Relaxed structures from a DFT study of Ru(Me-amd)2(CO)2 adsorbed on Ru(10-15) precovered with 5.9 Al per nm²

They can include metastable forms and reference structures, such as a clean host or a free molecule. Learned potentials proposed many of the starting structures, and made any amorphous part.

A slab (Al10Ru100), relaxed in rev-vdW-DF2 with the first 50 atoms held:
110
Lattice="14.2115 0 0 -6.4626 11.9131 0 0 0 22.5" pbc="T T F"
Ru 7.378 0.919 6
Ru 6.086 3.301 6
Ru 4.793 5.684 6
Ru 3.501 8.067 6
Ru 2.208 10.449 6
Ru 0.273 0.148 6.134
Ru -1.02 2.53 6.134
Ru -2.312 4.913 6.134
Ru -3.605 7.296 6.134
Ru -4.897 9.678 6.134
Ru 4.793 1.058 6.804
Ru 3.501 3.441 6.804
Ru 2.208 5.824 6.804
Ru 0.916 8.206 6.804
Ru -0.377 10.589 6.804
Ru 11.899 0.287 6.937
Ru 10.607 2.67 6.937
Ru 9.314 5.053 6.937
Ru 8.022 7.435 6.937
Ru 6.729 9.818 6.937
Ru 2.208 1.198 7.607
Ru 0.916 3.581 7.607
Ru -0.377 5.963 7.607
Ru -1.669 8.346 7.607
Ru -2.962 10.729 7.607
Ru 9.314 0.427 7.741
Ru 8.022 2.81 7.741
Ru 6.729 5.192 7.741
Ru 5.437 7.575 7.741
Ru 4.144 9.957 7.741
Ru -0.377 1.338 8.411
Ru -1.669 3.72 8.411
Ru -2.962 6.103 8.411
Ru -4.254 8.485 8.411
Ru -5.547 10.868 8.411
Ru 6.729 0.567 8.544
Ru 5.437 2.949 8.544
Ru 4.144 5.332 8.544
Ru 2.852 7.714 8.544
Ru 1.559 10.097 8.544
Ru 11.25 1.477 9.214
Ru 9.957 3.86 9.214
Ru 8.665 6.242 9.214
Ru 7.372 8.625 9.214
Ru 6.08 11.008 9.214
Ru 4.144 0.706 9.348
Ru 2.852 3.089 9.348
Ru 1.559 5.471 9.348
Ru 0.267 7.854 9.348
Ru -1.026 10.237 9.348
Ru 8.638 1.601 10.006
Ru 7.346 3.984 10.006
Ru 6.053 6.366 10.006
Ru 4.761 8.749 10.006
Ru 3.468 11.132 10.006
Ru 1.563 0.848 10.149
Ru 0.27 3.23 10.149
Ru -1.022 5.613 10.149
Ru -2.315 7.996 10.149
Ru -3.607 10.378 10.149
Ru 6.075 1.753 10.827
Ru 4.783 4.135 10.827
Ru 3.49 6.518 10.827
Ru 2.198 8.901 10.826
Ru 0.905 11.283 10.827
Ru 13.169 0.975 10.968
Ru 11.876 3.358 10.968
Ru 10.584 5.74 10.968
Ru 9.291 8.123 10.968
Ru 7.999 10.506 10.968
Ru 3.497 1.896 11.579
Ru 2.205 4.279 11.579
Ru 0.912 6.661 11.579
Ru -0.38 9.044 11.579
Ru -1.673 11.427 11.579
Ru 10.581 1.115 11.657
Ru 9.289 3.497 11.657
Ru 7.996 5.88 11.657
Ru 6.703 8.262 11.657
Ru 5.411 10.645 11.657
Ru 0.853 2.004 12.44
Ru -0.44 4.387 12.44
Ru -1.732 6.77 12.44
Ru -3.025 9.152 12.44
Ru -4.317 11.535 12.44
Ru 7.968 1.237 12.582
Ru 6.675 3.62 12.582
Ru 5.383 6.002 12.582
Ru 4.09 8.385 12.582
Ru 2.798 10.768 12.583
Ru 12.544 2.177 13.18
Ru 11.252 4.559 13.18
Ru 9.959 6.942 13.18
Ru 8.667 9.325 13.18
Ru 7.374 11.707 13.18
Ru 5.459 1.418 13.316
Ru 4.166 3.801 13.316
Ru 2.874 6.183 13.316
Ru 1.581 8.566 13.316
Ru 0.289 10.949 13.316
Al 10.036 2.36 13.872
Al 8.744 4.742 13.872
Al 7.451 7.125 13.872
Al 6.159 9.507 13.872
Al 4.865 11.89 13.871
Al 2.904 1.575 14.042
Al 1.611 3.957 14.042
Al 0.319 6.34 14.042
Al -0.974 8.723 14.042
Al -2.266 11.105 14.042

A slab (Al10Ru100), relaxed in rev-vdW-DF2 with the first 50 atoms held:
110
Lattice="14.2115 0 0 -6.4626 11.9131 0 0 0 22.5" pbc="T T F"
Ru 7.378 0.919 6
Ru 6.086 3.301 6
Ru 4.793 5.684 6
Ru 3.501 8.067 6
Ru 2.208 10.449 6
Ru 0.273 0.148 6.134
Ru -1.02 2.53 6.134
Ru -2.312 4.913 6.134
Ru -3.605 7.296 6.134
Ru -4.897 9.678 6.134
Ru 4.793 1.058 6.804
Ru 3.501 3.441 6.804
Ru 2.208 5.824 6.804
Ru 0.916 8.206 6.804
Ru -0.377 10.589 6.804
Ru 11.899 0.287 6.937
Ru 10.607 2.67 6.937
Ru 9.314 5.053 6.937
Ru 8.022 7.435 6.937
Ru 6.729 9.818 6.937
Ru 2.208 1.198 7.607
Ru 0.916 3.581 7.607
Ru -0.377 5.963 7.607
Ru -1.669 8.346 7.607
Ru -2.962 10.729 7.607
Ru 9.314 0.427 7.741
Ru 8.022 2.81 7.741
Ru 6.729 5.192 7.741
Ru 5.437 7.575 7.741
Ru 4.144 9.957 7.741
Ru -0.377 1.338 8.411
Ru -1.669 3.72 8.411
Ru -2.962 6.103 8.411
Ru -4.254 8.485 8.411
Ru -5.547 10.868 8.411
Ru 6.729 0.567 8.544
Ru 5.437 2.949 8.544
Ru 4.144 5.332 8.544
Ru 2.852 7.714 8.544
Ru 1.559 10.097 8.544
Ru 11.25 1.477 9.214
Ru 9.957 3.86 9.214
Ru 8.665 6.242 9.214
Ru 7.372 8.625 9.214
Ru 6.08 11.008 9.214
Ru 4.144 0.706 9.348
Ru 2.852 3.089 9.348
Ru 1.559 5.471 9.348
Ru 0.267 7.854 9.348
Ru -1.026 10.237 9.348
Ru 8.64 1.6 10.009
Ru 7.344 3.986 10.008
Ru 6.049 6.369 10.011
Ru 4.769 8.757 9.998
Ru 3.472 11.133 10.008
Ru 1.564 0.847 10.149
Ru 0.265 3.231 10.144
Ru -1.02 5.612 10.131
Ru -2.318 7.991 10.145
Ru -3.608 10.378 10.149
Ru 6.075 1.757 10.825
Ru 4.782 4.137 10.824
Ru 3.479 6.518 10.801
Ru 2.199 8.897 10.823
Ru 0.888 11.281 10.816
Ru 13.168 0.978 10.971
Ru 11.88 3.354 10.968
Ru 10.582 5.747 10.97
Ru 9.295 8.122 10.971
Ru 8.002 10.505 10.967
Ru 3.496 1.9 11.576
Ru 2.199 4.28 11.583
Ru 0.874 6.638 11.636
Ru -0.393 9.048 11.572
Ru -1.672 11.427 11.582
Ru 10.584 1.111 11.672
Ru 9.285 3.495 11.659
Ru 8 5.878 11.658
Ru 6.703 8.267 11.672
Ru 5.41 10.642 11.672
Ru 0.854 2.013 12.436
Ru -0.451 4.412 12.406
Ru -1.707 6.749 12.398
Ru -3.02 9.15 12.442
Ru -4.316 11.536 12.442
Ru 4.167 8.38 12.542
Ru 7.958 1.239 12.579
Ru 6.668 3.622 12.582
Ru 5.363 6.001 12.58
Ru 2.811 10.815 12.556
Ru 12.546 2.182 13.186
Ru 11.262 4.57 13.166
Ru 9.973 6.941 13.186
Ru 8.666 9.328 13.183
Ru 7.372 11.708 13.169
Ru 5.456 1.421 13.313
Ru 4.151 3.805 13.314
Ru 2.846 6.196 13.28
Ru 1.556 8.529 13.311
Ru 0.27 10.939 13.325
Al 10.037 2.372 13.876
Al 8.748 4.742 13.876
Al 7.466 7.117 13.87
Al 6.165 9.514 13.945
Al 4.866 11.889 13.937
Al 2.889 1.591 14.038
Al 1.55 4.036 14.022
Al -0.939 8.63 14.024
Al -2.261 11.087 14.041
Al 3.41 9.541 14.675

A slab (Al10C10H18N4O2Ru101), relaxed in rev-vdW-DF2 with the first 50 atoms held:
145
Lattice="14.2115 0 0 -6.4626 11.9131 0 0 0 25" pbc="T T F"
Ru 7.378 0.919 6
Ru 6.086 3.301 6
Ru 4.793 5.684 6
Ru 3.501 8.067 6
Ru 2.208 10.449 6
Ru 0.273 0.148 6.134
Ru -1.02 2.53 6.134
Ru -2.312 4.913 6.134
Ru -3.605 7.296 6.134
Ru -4.897 9.678 6.134
Ru 4.793 1.058 6.803
Ru 3.501 3.441 6.803
Ru 2.208 5.824 6.803
Ru 0.916 8.206 6.803
Ru -0.377 10.589 6.803
Ru 11.899 0.287 6.937
Ru 10.607 2.67 6.937
Ru 9.314 5.053 6.937
Ru 8.022 7.435 6.937
Ru 6.729 9.818 6.937
Ru 2.208 1.198 7.607
Ru 0.916 3.581 7.607
Ru -0.377 5.963 7.607
Ru -1.669 8.346 7.607
Ru -2.962 10.729 7.607
Ru 9.314 0.427 7.741
Ru 8.022 2.81 7.741
Ru 6.729 5.192 7.741
Ru 5.437 7.575 7.741
Ru 4.144 9.957 7.741
Ru -0.377 1.338 8.411
Ru -1.669 3.72 8.411
Ru -2.962 6.103 8.411
Ru -4.254 8.485 8.411
Ru -5.547 10.868 8.411
Ru 6.729 0.567 8.544
Ru 5.437 2.949 8.544
Ru 4.144 5.332 8.544
Ru 2.852 7.714 8.544
Ru 1.559 10.097 8.544
Ru 11.25 1.477 9.214
Ru 9.957 3.86 9.214
Ru 8.665 6.242 9.214
Ru 7.372 8.625 9.214
Ru 6.08 11.008 9.214
Ru 4.144 0.706 9.348
Ru 2.852 3.089 9.348
Ru 1.559 5.471 9.348
Ru 0.267 7.854 9.348
Ru -1.026 10.237 9.348
Ru 8.645 1.613 10.009
Ru 7.353 3.988 10.008
Ru 6.053 6.365 10.011
Ru 4.757 8.752 10.006
Ru 3.468 11.138 10.012
Ru 1.56 0.846 10.147
Ru 0.273 3.225 10.134
Ru -1.027 5.607 10.134
Ru -2.315 7.999 10.134
Ru -3.606 10.381 10.14
Ru 6.063 1.761 10.812
Ru 4.785 4.136 10.825
Ru 3.49 6.525 10.831
Ru 2.196 8.897 10.823
Ru 0.9 11.274 10.806
Ru 13.156 0.992 10.996
Ru 11.882 3.337 10.993
Ru 10.59 5.726 10.977
Ru 9.29 8.127 10.959
Ru 7.999 10.499 10.963
Ru 3.491 1.9 11.576
Ru 2.214 4.282 11.555
Ru 0.893 6.646 11.598
Ru 6.706 8.263 11.643
Ru -0.382 9.047 11.566
Ru -1.675 11.431 11.571
Ru 10.57 1.119 11.699
Ru 9.265 3.507 11.71
Ru 8.003 5.872 11.671
Ru 5.402 10.643 11.672
Ru 0.856 2.012 12.421
Ru -0.389 4.388 12.383
Ru -1.714 6.79 12.381
Ru -3.013 9.168 12.424
Ru -4.307 11.534 12.431
Ru 7.913 1.204 12.524
Ru 6.679 3.622 12.566
Ru 5.364 6.001 12.596
Ru 4.077 8.386 12.591
Ru 2.769 10.749 12.575
Ru 9.984 6.982 13.161
Ru 8.688 9.329 13.17
Ru 7.409 11.695 13.155
Ru 5.451 1.424 13.307
Ru 12.533 2.141 13.322
Ru 4.181 3.801 13.317
Ru 11.35 4.596 13.31
Ru 2.835 6.194 13.328
Ru 1.549 8.536 13.324
Ru 0.277 10.943 13.306
Al 9.844 2.319 13.85
Al 7.445 7.148 13.829
Al 6.202 9.483 13.829
Al 8.833 4.841 13.934
Al 4.873 11.864 13.868
Al 2.908 1.576 14.032
Al 1.668 3.972 13.984
Al -0.983 8.74 14.025
Al -2.262 11.117 14.042
Al 0.186 6.281 14.166
C -2.009 4.93 15.087
H 8.669 0.211 15.466
O -1.047 5.616 15.546
N 12.687 2.043 15.628
H 0.039 3.421 15.585
N 8.976 2.278 15.669
N 11.414 0.062 15.812
Ru 11.083 3.521 15.913
N 9.12 4.587 15.886
H 3.794 10.234 15.937
H 0.541 1.774 16.064
C 8.468 1.007 16.194
C -0.246 2.54 16.169
H 9.563 6.606 16.164
H 7.372 1.064 16.304
C 12.179 0.976 16.38
C 8.867 3.359 16.476
C 4.465 10.822 16.581
C 9.05 5.802 16.712
H 8.002 6.11 16.872
H 5.301 10.171 16.889
H 8.919 0.747 17.163
H -0.312 2.873 17.215
H 3.906 11.118 17.48
H 7.124 3.138 17.662
C 11.49 3.861 17.701
H 9.554 5.67 17.679
H 13.523 0.126 17.801
C 12.624 0.77 17.803
C 8.211 3.26 17.821
H 12.874 1.702 18.314
H 11.855 0.255 18.388
H 8.566 2.393 18.389
H 8.371 4.158 18.422
O 11.765 4.155 18.799

A slab (Al10C10H18N4O2Ru101), relaxed in rev-vdW-DF2 with the first 50 atoms held:
145
Lattice="14.2115 0 0 -6.4626 11.9131 0 0 0 25" pbc="T T F"
Ru 7.378 0.919 6
Ru 6.086 3.301 6
Ru 4.793 5.684 6
Ru 3.501 8.067 6
Ru 2.208 10.449 6
Ru 0.273 0.148 6.134
Ru -1.02 2.53 6.134
Ru -2.312 4.913 6.134
Ru -3.605 7.296 6.134
Ru -4.897 9.678 6.134
Ru 4.793 1.058 6.803
Ru 3.501 3.441 6.803
Ru 2.208 5.824 6.803
Ru 0.916 8.206 6.803
Ru -0.377 10.589 6.803
Ru 11.899 0.287 6.937
Ru 10.607 2.67 6.937
Ru 9.314 5.053 6.937
Ru 8.022 7.435 6.937
Ru 6.729 9.818 6.937
Ru 2.208 1.198 7.607
Ru 0.916 3.581 7.607
Ru -0.377 5.963 7.607
Ru -1.669 8.346 7.607
Ru -2.962 10.729 7.607
Ru 9.314 0.427 7.741
Ru 8.022 2.81 7.741
Ru 6.729 5.192 7.741
Ru 5.437 7.575 7.741
Ru 4.144 9.957 7.741
Ru -0.377 1.338 8.411
Ru -1.669 3.72 8.411
Ru -2.962 6.103 8.411
Ru -4.254 8.485 8.411
Ru -5.547 10.868 8.411
Ru 6.729 0.567 8.544
Ru 5.437 2.949 8.544
Ru 4.144 5.332 8.544
Ru 2.852 7.714 8.544
Ru 1.559 10.097 8.544
Ru 11.25 1.477 9.214
Ru 9.957 3.86 9.214
Ru 8.665 6.242 9.214
Ru 7.372 8.625 9.214
Ru 6.08 11.008 9.214
Ru 4.144 0.706 9.348
Ru 2.852 3.089 9.348
Ru 1.559 5.471 9.348
Ru 0.267 7.854 9.348
Ru -1.026 10.237 9.348
Ru 8.649 1.61 10.009
Ru 7.354 3.986 10.004
Ru 6.059 6.368 10.014
Ru 4.758 8.752 10.008
Ru 3.47 11.138 10.009
Ru 1.561 0.841 10.144
Ru 0.273 3.228 10.139
Ru -1.029 5.609 10.137
Ru -2.319 7.999 10.142
Ru -3.611 10.378 10.149
Ru 6.067 1.75 10.809
Ru 4.783 4.139 10.816
Ru 3.49 6.524 10.824
Ru 2.192 8.895 10.817
Ru 0.901 11.284 10.814
Ru 13.169 0.987 10.98
Ru 11.876 3.358 10.985
Ru 10.585 5.73 10.978
Ru 9.284 8.124 10.975
Ru 7.993 10.502 10.973
Ru 3.49 1.896 11.576
Ru 2.214 4.283 11.554
Ru 0.894 6.653 11.588
Ru -0.383 9.049 11.566
Ru -1.677 11.431 11.572
Ru 10.582 1.115 11.684
Ru 9.269 3.5 11.708
Ru 8.004 5.859 11.689
Ru 6.7 8.272 11.655
Ru 5.405 10.649 11.665
Ru 0.876 2.008 12.41
Ru -0.395 4.389 12.388
Ru -1.718 6.799 12.391
Ru -3.03 9.155 12.44
Ru -4.326 11.533 12.444
Ru 7.951 1.233 12.547
Ru 6.667 3.612 12.527
Ru 5.372 6 12.589
Ru 4.079 8.388 12.586
Ru 2.777 10.755 12.561
Ru 12.567 2.173 13.244
Ru 9.953 6.953 13.181
Ru 8.665 9.33 13.186
Ru 7.359 11.706 13.186
Ru 5.461 1.42 13.302
Ru 4.181 3.803 13.306
Ru 2.853 6.188 13.322
Ru 1.559 8.551 13.32
Ru 0.287 10.955 13.306
Ru 11.347 4.616 13.391
Al 10.036 2.331 13.844
Al 7.434 7.147 13.835
Al 6.153 9.515 13.886
Al 4.788 11.865 13.892
Al 2.922 1.573 14.036
Al 1.678 3.963 13.985
Al 8.764 4.724 14.001
Al -0.973 8.751 14.023
Al -2.264 11.113 14.039
Al 0.289 6.329 14.129
C -1.854 4.985 15.035
H 8.468 0.338 15.421
N 10.419 1.107 15.411
N 12.499 2.221 15.475
O -0.855 5.604 15.505
H 6.733 2.835 15.573
H 0.166 3.113 15.664
H 5.96 4.401 15.837
N 8.116 4.386 15.805
H 0.149 1.361 15.985
C -0.405 2.303 16.136
C 6.826 3.778 16.133
Ru 11.12 3.85 16.093
C 9.248 0.588 16.156
C 11.473 1.655 16.203
C 8.616 5.355 16.627
N 9.919 5.513 16.62
H 3.03 11.585 16.715
H 8.853 1.352 16.846
H 10.045 7.619 16.838
H -2.632 6.731 16.991
H 7.84 7.296 17.08
H -0.475 2.538 17.206
H 6.762 3.553 17.211
C 10.511 6.7 17.229
H 6.669 5.981 17.332
H 5.533 11.825 17.316
C 7.723 6.257 17.433
C 11.707 0.96 17.525
C 11.739 3.991 17.832
H 10.794 0.947 18.13
H 12.495 1.421 18.122
H 10.406 6.686 18.328
H 8.002 6.245 18.498
O -2.041 4.161 18.904

A slab (Al10C10H18N4O2Ru101), relaxed in rev-vdW-DF2 with the first 50 atoms held:
145
Lattice="14.2115 0 0 -6.4626 11.9131 0 0 0 25" pbc="T T F"
Ru 7.378 0.919 6
Ru 6.086 3.301 6
Ru 4.793 5.684 6
Ru 3.501 8.067 6
Ru 2.208 10.449 6
Ru 0.273 0.148 6.134
Ru -1.02 2.53 6.134
Ru -2.312 4.913 6.134
Ru -3.605 7.296 6.134
Ru -4.897 9.678 6.134
Ru 4.793 1.058 6.803
Ru 3.501 3.441 6.803
Ru 2.208 5.824 6.803
Ru 0.916 8.206 6.803
Ru -0.377 10.589 6.803
Ru 11.899 0.287 6.937
Ru 10.607 2.67 6.937
Ru 9.314 5.053 6.937
Ru 8.022 7.435 6.937
Ru 6.729 9.818 6.937
Ru 2.208 1.198 7.607
Ru 0.916 3.581 7.607
Ru -0.377 5.963 7.607
Ru -1.669 8.346 7.607
Ru -2.962 10.729 7.607
Ru 9.314 0.427 7.741
Ru 8.022 2.81 7.741
Ru 6.729 5.192 7.741
Ru 5.437 7.575 7.741
Ru 4.144 9.957 7.741
Ru -0.377 1.338 8.411
Ru -1.669 3.72 8.411
Ru -2.962 6.103 8.411
Ru -4.254 8.485 8.411
Ru -5.547 10.868 8.411
Ru 6.729 0.567 8.544
Ru 5.437 2.949 8.544
Ru 4.144 5.332 8.544
Ru 2.852 7.714 8.544
Ru 1.559 10.097 8.544
Ru 11.25 1.477 9.214
Ru 9.957 3.86 9.214
Ru 8.665 6.242 9.214
Ru 7.372 8.625 9.214
Ru 6.08 11.008 9.214
Ru 4.144 0.706 9.348
Ru 2.852 3.089 9.348
Ru 1.559 5.471 9.348
Ru 0.267 7.854 9.348
Ru -1.026 10.237 9.348
Ru 8.649 1.605 10.005
Ru 7.356 3.983 10.017
Ru 6.051 6.368 10.008
Ru 4.762 8.756 10.009
Ru 3.481 11.147 10.015
Ru 1.565 0.844 10.137
Ru 0.265 3.226 10.135
Ru -1.025 5.616 10.139
Ru -2.317 7.995 10.147
Ru -3.61 10.372 10.144
Ru 6.075 1.754 10.816
Ru 4.784 4.141 10.825
Ru 3.486 6.512 10.817
Ru 2.193 8.901 10.811
Ru 0.896 11.284 10.81
Ru 13.171 0.971 10.982
Ru 11.881 3.347 10.968
Ru 10.574 5.745 10.964
Ru 9.285 8.117 10.972
Ru 7.998 10.516 10.981
Ru 3.506 1.9 11.553
Ru 2.187 4.27 11.59
Ru 0.91 6.666 11.566
Ru -0.384 9.05 11.572
Ru -1.682 11.426 11.575
Ru 10.551 1.133 11.73
Ru 9.3 3.466 11.708
Ru 7.993 5.888 11.655
Ru 6.698 8.263 11.663
Ru 5.412 10.646 11.684
Ru 0.901 2.007 12.385
Ru -0.425 4.415 12.387
Ru -1.734 6.773 12.434
Ru -3.031 9.148 12.442
Ru -4.298 11.539 12.411
Ru 7.963 1.237 12.518
Ru 2.779 10.762 12.546
Ru 6.658 3.614 12.59
Ru 5.372 6.005 12.586
Ru 4.068 8.371 12.56
Ru 11.249 4.579 13.154
Ru 9.958 6.942 13.179
Ru 8.66 9.322 13.184
Ru 7.397 11.701 13.246
Ru 5.467 1.42 13.304
Ru 4.14 3.807 13.324
Ru 2.851 6.165 13.32
Ru 1.58 8.572 13.305
Ru 0.287 10.949 13.301
Ru 12.642 2.224 13.358
Al 8.705 4.759 13.841
Al 4.827 11.827 13.838
Al 7.452 7.132 13.885
Al 6.102 9.477 13.881
Al 2.966 1.581 13.987
Al 0.322 6.367 14.021
Al -0.971 8.729 14.038
Al -2.256 11.101 14.034
Al 1.561 3.935 14.136
Al 10.134 2.417 14.212
C -0.614 2.613 15.02
H 3.353 9.757 15.436
N 5.284 10.572 15.421
H 1.482 11.82 15.435
O 0.377 3.209 15.52
N 7.343 11.741 15.483
H 1.45 0.762 15.665
N 9.081 1.615 15.818
H 7.006 1.306 15.986
Ru 12.358 1.357 15.988
H -2.168 4.608 15.979
C 7.956 0.763 16.135
N 10.829 2.919 16.124
H -4.998 10.939 16.06
C 4.137 10.006 16.167
C 6.323 11.145 16.215
C -5.574 11.874 16.16
C 9.755 2.291 16.719
C 11.289 4.198 16.668
H 10.46 4.923 16.723
H 4.412 9.081 16.697
H 3.738 10.739 16.886
H 0.79 0.242 17.218
H 7.997 0.377 17.165
H 6.941 9.439 17.339
C 6.583 10.467 17.539
H 11.753 4.092 17.661
C 12.787 1.632 17.778
H 5.666 10.399 18.134
H 7.334 10.981 18.143
C 9.387 2.495 18.151
H 8.801 3.426 18.235
H 8.766 1.679 18.537
H 10.282 2.604 18.777
O 13.073 1.865 18.887

A slab (Al10C10H18N4O2Ru101), relaxed in rev-vdW-DF2 with the first 50 atoms held:
145
Lattice="14.2115 0 0 -6.4626 11.9131 0 0 0 25" pbc="T T F"
Ru 7.378 0.919 6
Ru 6.086 3.301 6
Ru 4.793 5.684 6
Ru 3.501 8.067 6
Ru 2.208 10.449 6
Ru 0.273 0.148 6.134
Ru -1.02 2.53 6.134
Ru -2.312 4.913 6.134
Ru -3.605 7.296 6.134
Ru -4.897 9.678 6.134
Ru 4.793 1.058 6.803
Ru 3.501 3.441 6.803
Ru 2.208 5.824 6.803
Ru 0.916 8.206 6.803
Ru -0.377 10.589 6.803
Ru 11.899 0.287 6.937
Ru 10.607 2.67 6.937
Ru 9.314 5.053 6.937
Ru 8.022 7.435 6.937
Ru 6.729 9.818 6.937
Ru 2.208 1.198 7.607
Ru 0.916 3.581 7.607
Ru -0.377 5.963 7.607
Ru -1.669 8.346 7.607
Ru -2.962 10.729 7.607
Ru 9.314 0.427 7.741
Ru 8.022 2.81 7.741
Ru 6.729 5.192 7.741
Ru 5.437 7.575 7.741
Ru 4.144 9.957 7.741
Ru -0.377 1.338 8.411
Ru -1.669 3.72 8.411
Ru -2.962 6.103 8.411
Ru -4.254 8.485 8.411
Ru -5.547 10.868 8.411
Ru 6.729 0.567 8.544
Ru 5.437 2.949 8.544
Ru 4.144 5.332 8.544
Ru 2.852 7.714 8.544
Ru 1.559 10.097 8.544
Ru 11.25 1.477 9.214
Ru 9.957 3.86 9.214
Ru 8.665 6.242 9.214
Ru 7.372 8.625 9.214
Ru 6.08 11.008 9.214
Ru 4.144 0.706 9.348
Ru 2.852 3.089 9.348
Ru 1.559 5.471 9.348
Ru 0.267 7.854 9.348
Ru -1.026 10.237 9.348
Ru 8.637 1.601 10.012
Ru 7.343 3.985 10.01
Ru 6.051 6.366 10.012
Ru 4.765 8.754 10.004
Ru 3.473 11.136 10.004
Ru 1.561 0.845 10.134
Ru 0.267 3.239 10.132
Ru -1.023 5.614 10.142
Ru -2.314 7.993 10.142
Ru -3.602 10.369 10.126
Ru 6.067 1.755 10.813
Ru 4.778 4.125 10.84
Ru 3.497 6.519 10.811
Ru 2.206 8.908 10.82
Ru 0.904 11.285 10.806
Ru 13.17 0.975 10.967
Ru 11.883 3.357 10.967
Ru 10.581 5.74 10.964
Ru 9.294 8.125 10.967
Ru 7.998 10.505 10.963
Ru 3.472 1.897 11.596
Ru 2.199 4.271 11.583
Ru 0.916 6.669 11.564
Ru -0.373 9.049 11.571
Ru -1.687 11.42 11.586
Ru 10.587 1.119 11.66
Ru 9.282 3.496 11.663
Ru 7.994 5.876 11.659
Ru 6.704 8.26 11.661
Ru 5.416 10.646 11.658
Ru 0.852 2.031 12.418
Ru -0.429 4.394 12.446
Ru -1.732 6.77 12.42
Ru -3.019 9.164 12.442
Ru -4.284 11.503 12.39
Ru 6.713 3.639 12.544
Ru 7.98 1.232 12.551
Ru 5.373 5.997 12.572
Ru 4.098 8.391 12.581
Ru 2.806 10.777 12.576
Ru 12.547 2.183 13.186
Ru 11.26 4.563 13.178
Ru 9.968 6.951 13.179
Ru 8.673 9.334 13.18
Ru 7.384 11.709 13.175
Ru 2.855 6.208 13.27
Ru 1.59 8.576 13.307
Ru 0.289 10.93 13.284
Ru 5.463 1.424 13.385
Ru 4.084 3.773 13.431
Al 10.054 2.366 13.877
Al 8.775 4.76 13.871
Al 7.467 7.139 13.861
Al 6.167 9.512 13.876
Al 4.877 11.892 13.874
Al 0.301 6.373 13.996
Al -0.974 8.705 14.005
Al 2.598 1.377 14.091
Al 1.577 3.95 14.079
Al -2.262 11.092 14.128
C 6.297 1.651 15.233
H 6.284 4.349 15.352
N 4.247 3.988 15.635
H 0.231 1.553 15.716
O 7.385 1.644 15.74
N 2.16 0.771 15.909
H 5.37 5.78 15.878
Ru 4.439 1.828 16.016
N 1.919 4.108 15.999
C 5.49 4.692 16.022
N -2.257 11.552 16.071
H -0.149 4.117 16.332
H -0.337 10.75 16.286
C 3.153 4.278 16.449
C 0.844 1.05 16.478
H 0.332 0.107 16.736
C 3.1 0.2 16.715
C 0.77 4.401 16.865
C -1.259 10.835 16.88
H 5.801 4.476 17.056
H 0.707 5.476 17.103
H -1.612 9.816 17.12
H 0.89 1.684 17.377
H 3.472 6.017 17.632
C 5.035 2.047 17.769
H 0.805 3.837 17.809
C 3.378 4.926 17.787
H -1.009 11.371 17.805
H -4.368 10.848 18.103
C -3.707 11.733 18.127
H 4.291 4.578 18.277
H 2.537 4.759 18.466
H 2.222 0.626 18.641
H -2.821 11.481 18.715
O 5.466 2.167 18.849
